DFT results

At the harmonic transition-state theory on RPBE//rev-vdW-DF2 level, the reaction SiH(CH3)3* → Si(CH3)3* + H* on Mo(110) precovered with 5.3 Br per nm² (1.12 nm² cell) (remark: the layer rearranges into a higher form than its reference, and a lower one may exist; any barrier to entering the layer is left out; may be too fast, as any rise to the separated fragments isn't counted) shows a log10 of the reaction probability per collision from the gas (300 °C, if the layer doesn't block it) of -15.4.